P6_3mc GaN with a substitutional Te_N concentration of 9.2×10²⁰ cm⁻³ (2.08% of N sites), neutral dopants arranged periodically, fixed undoped r2SCAN cell, without spin-orbit interaction by TASK on r2SCAN geometries (remark: not checked against measurements) => dopant-induced VB edge shift (host-core reference) 0.092 eV, VBM spectral weight 81 %, VBM weight on Te 11 %, dopant-induced CB edge shift (host-core reference) -0.058 eV, Bloch character retained by the conduction band edge 94 %, projection of the CBM state onto Te 0.5 %
F-43m GaAs host with selenium incorporated at 3.7% of the arsenic lattice positions (8.1×10²⁰ cm⁻³), neutral dopants arranged periodically, fixed undoped r2SCAN cell, without spin-orbit interaction by TASK on r2SCAN geometries (remark: not checked against measurements) => dopant-induced VB edge shift (host-core reference) -0.082 eV, VBM spectral weight 98 %, VBM weight on Se 1.6 %, dopant-induced CB edge shift (host-core reference) -0.155 eV, Bloch character retained by the conduction band edge 85 %, projection of the CBM state onto Se 4.2 %
In2O3 (cubic, Ia-3) with 6.25% Zr occupancy of the In sublattice (1.9×10²¹ cm⁻³), periodic supercell, dopant charge state q = 0, site next to 6 O, undoped r2SCAN cell parameters, site point group 2, SOC not included by TASK on r2SCAN geometries (remark: not checked against measurements; another form is close in energy, and other methods may prefer it) => dopant-induced VB edge shift (host-core reference) -0.114 eV, VBM spectral weight 91 %, VBM weight on Zr 0.2 %, dopant-induced CB edge shift (host-core reference) 0.050 eV, Bloch character retained by the conduction band edge 95 %, projection of the CBM state onto Zr 1.0 %
P63mc 4H-SiC with 2.08% Sb occupancy of the C sublattice (1.0×10²¹ cm⁻³), ordered neutral h-site dopants, 4 Si neighbors, undoped-host lattice (r2SCAN), site sym. 3m, w/o SOC by TASK on r2SCAN geometries (remark: not checked against measurements; another form is close in energy, and other methods may prefer it) => dopant-induced VB edge shift (host-core reference) 0.290 eV, VBM spectral weight 60 %, VBM weight on Sb 22 %, dopant-induced CB edge shift (host-core reference) -0.131 eV, Bloch character retained by the conduction band edge 97 %, projection of the CBM state onto Sb 3.6 %
InGaZnO4 in the R3m structure with 25% Hf occupancy of the Ga positions (dopant density 3.1×10²¹ cm⁻³), crystal with separate Ga and Zn layers, neutral dopants in a periodic supercell, undoped r2SCAN lattice parameters, without SOC by DFT-r2SCAN (remark: not checked against measurements) => dopant-induced VB edge shift (host-core reference) -0.145 eV, VBM spectral weight 95 %, VBM weight on Hf 0.8 %, dopant-induced CB edge shift (host-core reference) 0.033 eV, Bloch character retained by the conduction band edge 95 %, projection of the CBM state onto Hf 2.4 %
InAs (F-43m) with Si on 6.25% of the In sites (1.1×10²¹ cm⁻³), periodic array of neutral dopants, at the undoped r2SCAN+rVV10 lattice, no spin-orbit coupling by HSE06 on r2SCAN geometries (remark: not checked against measurements) => dopant-induced VB edge shift (host-core reference) -0.107 eV, VBM spectral weight 95 %, VBM weight on Si 0.6 %, dopant-induced CB edge shift (host-core reference) -0.247 eV, Bloch character retained by the conduction band edge 95 %, projection of the CBM state onto Si 3.6 %
P63mc 4H-SiC with 2.08% P occupancy of the C sublattice (1.0×10²¹ cm⁻³), ordered neutral h-site dopants, 4 Si neighbors, undoped-host lattice (r2SCAN), site sym. 3m, w/o SOC by TASK on r2SCAN geometries (remark: not checked against measurements; another form is close in energy, and other methods may prefer it) => dopant-induced VB edge shift (host-core reference) -0.007 eV, VBM spectral weight 99 %, VBM weight on P 2.7 %, dopant-induced CB edge shift (host-core reference) -0.121 eV, Bloch character retained by the conduction band edge 99 %, projection of the CBM state onto P 2.5 %
Si (Fd-3m) with Te on 1.85% of the Si sites (9.2×10²⁰ cm⁻³), periodic array of neutral dopants, at the undoped r2SCAN lattice, no spin-orbit coupling by LAK on r2SCAN geometries (remark: not checked against measurements) => dopant-induced VB edge shift (host-core reference) -0.099 eV, VBM spectral weight 98 %, VBM weight on Te 3.1 %, dopant-induced CB edge shift (host-core reference) -0.186 eV, Bloch character retained by the conduction band edge 81 %, projection of the CBM state onto Te 9.0 %
4H-SiC (space group P6₃mc) with 0.781% of the Si atoms replaced by Sn (3.8×10²⁰ cm⁻³), ordered neutral h-site dopants, 4 C neighbors, undoped-host lattice (r2SCAN), site sym. 3m, w/o SOC by DFT-r2SCAN (remark: not checked against measurements; another form is close in energy, and other methods may prefer it) => dopant-induced VB edge shift (host-core reference) 0.003 eV, VBM spectral weight 99 %, VBM weight on Sn 0.9 %, dopant-induced CB edge shift (host-core reference) 0.003 eV, Bloch character retained by the conduction band edge 99 %, projection of the CBM state onto Sn 0.8 %
β-Ga2O3:In (C2/m) with [In] = 3.2×10²¹ cm⁻³ (8.33% of the Ga sites), neutral impurity under periodic boundary conditions, site surrounded by 6 O, cell held at the undoped r2SCAN lattice, without spin-orbit coupling by LAK on r2SCAN geometries (remark: not checked against measurements) => dopant-induced VB edge shift (host-core reference) -0.037 eV, VBM spectral weight 94 %, VBM weight on In 0.7 %, dopant-induced CB edge shift (host-core reference) 0.026 eV, Bloch character retained by the conduction band edge 99 %, projection of the CBM state onto In 6.9 %
Zn-site-doped InGaZnO4 (R3m, Nb/(Nb + Zn) = 6.25 at.%, N_Nb = 7.7×10²⁰ cm⁻³), crystal with separate Ga and Zn layers, neutral dopants in a periodic supercell, undoped r2SCAN lattice parameters, without SOC by LAK on r2SCAN geometries (remark: not checked against measurements; dopant states pin the Fermi level, so the carrier count is an estimate) => dopant-induced VB edge shift (host-core reference) -0.085 eV, VBM spectral weight 81 %, VBM weight on Nb 0.2 %, difference in valence band edge energy between spin channels (minority minus majority) 0.002 eV, dopant-induced CB edge shift (host-core reference) 0.001 eV, Bloch character retained by the conduction band edge 99 %
InGaZnO4 in the R3m structure with 25% Be occupancy of the Zn positions (dopant density 3.1×10²¹ cm⁻³), crystal with separate Ga and Zn layers, neutral dopants in a periodic supercell, undoped r2SCAN lattice parameters, without SOC by LAK on r2SCAN geometries (remark: not checked against measurements) => dopant-induced VB edge shift (host-core reference) -0.163 eV, VBM spectral weight 69 %, VBM weight on Be 0.2 %, dopant-induced CB edge shift (host-core reference) 0.047 eV, Bloch character retained by the conduction band edge 99 %, projection of the CBM state onto Be 1.3 %
InGaZnO4 (R3m) with Lu on 11.1% of the In sites (1.4×10²¹ cm⁻³), crystal with Ga and Zn in separate layers, periodic array of neutral dopants, at the undoped r2SCAN lattice, no spin-orbit coupling by LAK on r2SCAN geometries (remark: not checked against measurements) => dopant-induced VB edge shift (host-core reference) -0.007 eV, VBM spectral weight 99 %, VBM weight on Lu 0.1 %, dopant-induced CB edge shift (host-core reference) 0.118 eV, Bloch character retained by the conduction band edge 98 %, projection of the CBM state onto Lu 1.3 %
hexagonal 2H-WSe2 (P63/mmc) with W sites 3.12% occupied by V (5.0×10²⁰ dopants/cm³), bulk layered material, ordered neutral dopants, lattice constants fixed at pristine r2SCAN+rVV10 values, SOC neglected by TASK on r2SCAN+rVV10 geometries (remark: not checked against measurements) => dopant-induced VB edge shift (host-core reference) 0.077 eV, VBM spectral weight 95 %, VBM weight on V 7.8 %, dopant-induced CB edge shift (host-core reference) 0.023 eV, Bloch character retained by the conduction band edge 99 %, projection of the CBM state onto V 4.5 %
InAs (F-43m) with S on 6.25% of the As sites (1.1×10²¹ cm⁻³), periodic array of neutral dopants, at the undoped r2SCAN+rVV10 lattice, no spin-orbit coupling by TASK on r2SCAN geometries (remark: not checked against measurements) => dopant-induced VB edge shift (host-core reference) -0.140 eV, VBM spectral weight 95 %, VBM weight on S 2.1 %, dopant-induced CB edge shift (host-core reference) -0.195 eV, Bloch character retained by the conduction band edge 98 %, projection of the CBM state onto S 2.9 %
InGaZnO4 in the R3m structure with 11.1% Al occupancy of the In positions (dopant density 1.4×10²¹ cm⁻³), crystal with separate Ga and Zn layers, neutral dopants in a periodic supercell, undoped r2SCAN lattice parameters, without SOC by TASK on r2SCAN geometries (remark: not checked against measurements) => dopant-induced VB edge shift (host-core reference) 0.014 eV, VBM spectral weight 98 %, VBM weight on Al 0.0 %, dopant-induced CB edge shift (host-core reference) 0.027 eV, Bloch character retained by the conduction band edge 100 %, projection of the CBM state onto Al 0.8 %